DFT results

At the r²SCAN+rVV10 level, amorphous Zr64Y36 oxide (remark: a learned potential made the glass) shows a ρ of 5.45 g/cm^3.
At the r²SCAN+rVV10 level, a-Si14.9Ba14.1Al13.6O43.6N13.8 (remark: a learned potential made the glass) shows a ρ of 3.93 g/cm^3.
At the a learned potential level, amorphous germanium-arsenic-tellurium (13 at.% Ge, 33 at.% As and 54 at.% Te) shows a ρ of 5.220 g/cm^3, a number density of 30.500 atoms/nm³ and an average coordination number Z of 2.685.
At the r2SCAN level, tungsten-tantalum-boron amorphous alloy (58 at.% W, 15 at.% Ta and 27 at.% B) (remark: a learned potential made the glass) shows a ρ of 16.4 g/cm^3.